{"compound": "AuCuAl", "space_group": "P3m1", "method": "GGA-PBEsol", "remark": "without LO-TO splitting", "highest zone-center phonon frequency [cm⁻¹]": 273}